PBE run on PdTaNbSe6, isolated sheet, in the unit cell of PdTaNbS6 finished: mean nearest-neighbor separation = 2.527 angstrom, thickness t measured between outermost atomic centres = 4.066 angstrom, average nearest-neighbor distance at the 3-coordinate Se site = 2.591 angstrom